Calculated properties

Si₂Ta₂Ti₃W in Pm was studied in revTPSS, where its density of electronic states g(E) within roughly 0.2 eV on either side of the Fermi level equals 1.212 states/eV per atom.

Within LDA, AgIn₄Pt in P4/mmm is found to have a density of electronic states g(E) within roughly 0.2 eV on either side of the Fermi level of 0.393 states/eV per atom.